Calculated properties

r²SCAN ΔSCF on r²SCAN+rVV10 geometries gives an Al atom (bonded to 3 O, and to O of the surface) of intact adsorbed Al(OMe)3 on hydroxylated α-Al2O3(0001) surface with 15.3 bridging OH groups per nm² (adsorbate coverage of 0.73 per nm²) (remark: its lab check passed, but had no case like this) an E_B(Al 2p3/2) − E_B(substrate Al 2p3/2) of 0.81 eV, an initial-state contribution to the Al 2p3/2 core-level shift relative to the substrate peak of 0.31 eV and a final-state component of the Al 2p3/2 CLS (referenced to the substrate line) of 0.50 eV. PBEsol ΔSCF on r²SCAN+rVV10 geometries gives an Al atom (in AlCl2; bonded to 2 Cl, and to 2 O of the surface) of the adsorbed product of the step O-H* + AlCl3 → O-AlCl2* + HCl on hydroxylated anatase TiO2(001) slab with 4.7 terminally bound OH per nm² of surface (adsorbate coverage of 0.78 per nm²) (remark: not checked against measurements; the real surface's full reconstruction is left out; the product may have lower forms) an Al 2p3/2 chemical shift referenced to the aluminum atom bonded to 3 Cl in the free AlCl3 molecule of -2.72 eV. r²SCAN ΔSCF on r²SCAN+rVV10 geometries predicts that an Al atom (in C3H8AlO2; bonded to 2 O, and to 2 O of the surface) of the adsorbed product of the step O-AlMe(OiPr)* + H2O → O-Al(OH)(OiPr)* + CH4 (earlier: AlMe2(OiPr) monomer binds at O-H and loses Me as CH4) on (-111)-oriented monoclinic HfO2 after surface hydroxylation (2.3 × 10¹⁴ terminal and 2.3 × 10¹⁴ bridging OH groups/cm²) (adsorbate coverage of 0.76 per nm²) (remark: not checked against measurements; the product may have lower forms) has a ΔE_b(Al 2p3/2) relative to the Al site with bonds to O and 2 C in an isolated Me2Al(OiPr) molecule of -0.47 eV, an initial-state part of the Al 2p3/2 shift (relative to Al bonded to O and 2 C in gaseous AlMe2(OiPr)) of 0.45 eV and a screening contribution to the Al 2p3/2 CLS vs. Al bonded to O and 2 C in gas-phase Me2AlOiPr of -0.92 eV. PBEsol ΔSCF on r²SCAN+rVV10 geometries gives an Al atom (bonded to 2 C and Cl, and to N of the surface) of intact adsorbed AlMe2Cl on TiN(111) with NH adsorbed at 100% of the lattice positions that the next N atoms would occupy (adsorbate coverage of 1.08 per nm²) (remark: not checked against measurements; an idealized termination; a bond of the surface opens) a vacuum-referenced Al 2p3/2 BE shift (adsorbate-free substrate's work function added) from the vapor-phase Me2AlCl value for Al with bonds to 2 C and Cl of -4.93 eV. r²SCAN ΔSCF on r²SCAN+rVV10 geometries gives a surface Al atom (bonded to 3 N, and to N of the adsorbate; 0.1 Å above the adsorbate-free surface's top heavy atom; Al-N 1.87 to 1.89 Å, Al-adsorbate N 1.87 Å; one of 2 alike) beside reacted Sn(NMe2)4 (split into C4H12N2Sn (on Al and N), C2H6N (on Al and N) and C2H6N (on Al)) on bare (10-10) face of AlN (adsorbate coverage of 0.59 per nm²) (remark: its lab check passed, but had no case like this; other products may be lower) an E_B(Al 2p3/2) − E_B(substrate Al 2p3/2) of 0.21 eV, an initial-state contribution to the Al 2p3/2 core-level shift relative to the substrate peak of 0.11 eV and a final-state component of the Al 2p3/2 CLS (referenced to the substrate line) of 0.10 eV.